{"compound": "sodium selenide (110) covered by AgScSe2 (10-10)", "method": "r2SCAN+rVV10", "W_sep [J/m^2]": 0.78, "shortest interatomic distance across the interface [angstrom]": 2.72, "dipole-induced potential shift at the interface [eV]": 1.75}
{"compound": "Fm-3m BaTe(100) on Fd-3m Si(100)", "method": "r2SCAN+rVV10", "W_sep [J/m^2]": 0.67, "shortest interatomic distance across the interface [angstrom]": 2.61, "dipole-induced potential shift at the interface [eV]": -1.71}
{"compound": "osmium (0001)–zirconium monosilicide (111) (FeB structure) interface", "method": "r2SCAN+rVV10", "W_sep [J/m^2]": 4.25, "work of adhesion Wad (at most 2γ_metal) [J/m^2]": 4.25, "contact angle [deg]": 80, "film–substrate separation [angstrom]": 1.64}
{"compound": "Pm-3m CsPbCl3(100) on Cmcm AgCuS(010)", "method": "r2SCAN+rVV10", "W_sep [J/m^2]": 0.47, "shortest interatomic distance across the interface [angstrom]": 2.23, "dipole-induced potential shift at the interface [eV]": -1.55}
{"compound": "BaAgP (0001) covered by Cu2HgSiSe4 (010)", "method": "r2SCAN+rVV10", "W_sep [J/m^2]": 0.68, "shortest interatomic distance across the interface [angstrom]": 3.12, "dipole-induced potential shift at the interface [eV]": 3.14}
{"compound": "R-3c Ti2O3(01-12) on P63mc AlN(11-20)", "method": "r2SCAN+rVV10", "remark": "this method failed a lab check: work of separation", "W_sep [J/m^2]": 3.04}
{"compound": "P6/mmm ThIr5(0001) on P63/mmc NiSb(0001)", "method": "r2SCAN+rVV10", "W_sep [J/m^2]": 3.96, "shortest interatomic distance across the interface [angstrom]": 2.30, "contact potential [eV]": 0.97}
{"compound": "Os(0001) on W-ended WC(0001) (tungsten carbide structure)", "method": "r2SCAN+rVV10", "W_sep [J/m^2]": 6.19, "work of adhesion Wad (at most 2γ_metal) [J/m^2]": 6.19, "contact angle [deg]": 46, "film–substrate separation [angstrom]": 2.27}
{"compound": "cobalt(II) fluoride (100) covered by lanthanum tantalate (100)", "method": "r2SCAN+rVV10", "W_sep [J/m^2]": 0.99, "shortest interatomic distance across the interface [angstrom]": 1.95, "dipole-induced potential shift at the interface [eV]": -0.88}
{"compound": "Pnma Ni2Si(001) on Fm-3m ZrO2(110)", "method": "r2SCAN+rVV10", "remark": "this method failed a lab check: work of separation", "W_sep [J/m^2]": 2.55}
{"compound": "CuPd (110)–Ta-terminated tantalum nitride (10−11) (tungsten carbide structure) interface", "method": "r2SCAN+rVV10", "W_sep [J/m^2]": 4.37, "work of adhesion Wad (at most 2γ_metal) [J/m^2]": 3.90, "contact angle [deg]": 0, "film–substrate separation [angstrom]": 2.22}
{"compound": "Pm-3m HoMg(100) on I4/mmm BaO2(001)", "method": "r2SCAN+rVV10", "remark": "this method failed a lab check: work of separation", "W_sep [J/m^2]": 7.35}
{"compound": "P4/mmm MnGa(110) on P4/nmm LaOF(101)", "method": "r2SCAN+rVV10", "remark": "this method failed a lab check: work of separation", "W_sep [J/m^2]": 1.10}
{"compound": "NbPd3 (001) covered by neodymium monoselenide (100)", "method": "r2SCAN+rVV10", "W_sep [J/m^2]": 2.11, "shortest interatomic distance across the interface [angstrom]": 2.64, "contact potential [eV]": -1.86}
{"compound": "platinum (111) covered by scandium trialuminide (111)", "method": "r2SCAN+rVV10", "W_sep [J/m^2]": 4.71, "shortest interatomic distance across the interface [angstrom]": 2.36, "contact potential [eV]": -1.48}
{"compound": "Sr2PdO3 (001) covered by LiC (112)", "method": "r2SCAN+rVV10", "W_sep [J/m^2]": 0.73, "shortest interatomic distance across the interface [angstrom]": 1.89, "dipole-induced potential shift at the interface [eV]": 1.24}
{"compound": "calcium orthogermanate (010) covered by ferroelectric orthorhombic hafnium oxide (210)", "method": "r2SCAN+rVV10", "W_sep [J/m^2]": 2.24, "shortest interatomic distance across the interface [angstrom]": 2.02, "dipole-induced potential shift at the interface [eV]": 0.99}
{"compound": "vanadium (110)–S-terminated Ti2SC (0001) (211 MAX structure) interface", "method": "r2SCAN+rVV10", "W_sep [J/m^2]": 3.77, "work of adhesion Wad (at most 2γ_metal) [J/m^2]": 3.77, "contact angle [deg]": 73, "film–substrate separation [angstrom]": 1.75}
{"compound": "F-43m BP(110) on Pnma SrTa2O6(100)", "method": "r2SCAN+rVV10", "W_sep [J/m^2]": 1.19, "shortest interatomic distance across the interface [angstrom]": 1.46, "dipole-induced potential shift at the interface [eV]": 1.95}
{"compound": "Bi2GeO5 (100) covered by indium sulfide (001)", "method": "r2SCAN+rVV10", "W_sep [J/m^2]": 0.90, "shortest interatomic distance across the interface [angstrom]": 2.19, "dipole-induced potential shift at the interface [eV]": -0.05}
{"compound": "holmium (10-11) covered by MgAu (110)", "method": "r2SCAN+rVV10", "W_sep [J/m^2]": 2.40, "shortest interatomic distance across the interface [angstrom]": 2.85, "contact potential [eV]": 0.89}
{"compound": "Im-3m Fe(111) on P-3m1 La2O3(0001)", "method": "r2SCAN+rVV10", "remark": "this method failed a lab check: work of separation", "W_sep [J/m^2]": 2.14}
{"compound": "silicon carbide (110) [F-43m] covered by lead chlorofluoride (001)", "method": "r2SCAN+rVV10", "W_sep [J/m^2]": 0.47, "shortest interatomic distance across the interface [angstrom]": 2.22, "dipole-induced potential shift at the interface [eV]": -0.24}
{"compound": "barium ditelluride (112) covered by potassium iodide (110)", "method": "r2SCAN+rVV10", "W_sep [J/m^2]": 0.56, "shortest interatomic distance across the interface [angstrom]": 3.46, "dipole-induced potential shift at the interface [eV]": -0.30}
{"compound": "strontium (111)–tantalum hemicarbide (01−11) (anti-CdI2 structure) interface", "method": "r2SCAN+rVV10", "W_sep [J/m^2]": 1.76, "work of adhesion Wad (at most 2γ_metal) [J/m^2]": 0.86, "contact angle [deg]": 0, "film–substrate separation [angstrom]": 2.74}
{"compound": "yttrium orthovanadate (100) covered by Pt3Te4 (0001)", "method": "r2SCAN+rVV10", "remark": "this method failed a lab check: work of separation", "W_sep [J/m^2]": 0.34}
{"compound": "yttrium oxyfluoride (0001) covered by red lead (100)", "method": "r2SCAN+rVV10", "W_sep [J/m^2]": 0.44, "shortest interatomic distance across the interface [angstrom]": 2.40, "dipole-induced potential shift at the interface [eV]": 0.06}
{"compound": "CuZn(110) on Ta2Si(101) (CuAl2 structure)", "method": "r2SCAN+rVV10", "W_sep [J/m^2]": 3.77, "work of adhesion Wad (at most 2γ_metal) [J/m^2]": 3.23, "contact angle [deg]": 0, "film–substrate separation [angstrom]": 1.81}
{"compound": "potassium hexachloroplatinate (100) covered by iridium oxide (110)", "method": "r2SCAN+rVV10", "remark": "this method failed a lab check: work of separation", "W_sep [J/m^2]": 0.71}
{"compound": "P63/mmc InGaO3(10-12) on Fm-3m RbBr(100)", "method": "r2SCAN+rVV10", "W_sep [J/m^2]": 0.39, "shortest interatomic distance across the interface [angstrom]": 2.72, "dipole-induced potential shift at the interface [eV]": 0.98}
{"compound": "P4/mmm TiAl(110) on Pa-3 RuS2(100)", "method": "r2SCAN+rVV10", "remark": "this method failed a lab check: work of separation", "W_sep [J/m^2]": 2.88}
{"compound": "AlInN2 (110) [wurtzite (10-10)] covered by SrGa4 (103)", "method": "r2SCAN+rVV10", "remark": "this method failed a lab check: work of separation", "W_sep [J/m^2]": 1.64}